{"formula": "Mg6ScZr5N12", "sg": "No. 13", "xc": "r2SCAN meta-GGA", "shear modulus [GPa]": 129, "Young's modulus [GPa]": 316}
{"formula": "ordered HfGe0.5Si1.5", "sg": "No. 38", "xc": "r2SCAN meta-GGA", "shear modulus [GPa]": 94, "Young's modulus [GPa]": 229}
{"formula": "InSi18As6", "sg": "No. 1", "xc": "r2SCAN meta-GGA", "shear modulus [GPa]": 39, "Young's modulus [GPa]": 99}
{"formula": "KAg3Au2", "sg": "P6/mmm", "xc": "r2SCAN meta-GGA", "shear modulus [GPa]": 27, "Young's modulus [GPa]": 72}